HSE predicts that Cu3Au-type VPt3 has a density of states within about 0.4 eV of the Fermi level of 0.462 states/eV per atom, a spin polarisation near the Fermi level of 33.79 % and a largest spin moment on one atom of 1.907 μB. Experiment gives VPt3 (phase not stated) an ordered moment of 1 μB (for V, 1.7 K, atomically ordered).